First-principles data

We ran r²SCAN on GeO2/Ge(110) interface with a nearby oxygen vacancy (at a depth of 2.0 Å in amorphous GeO2 from interface 1, 2-fold coordinated by Ge) (remark: one site in one model; shallow levels aren't counted) and found that its charge state of lowest formation energy over the whole Ge band gap is 0.00 e.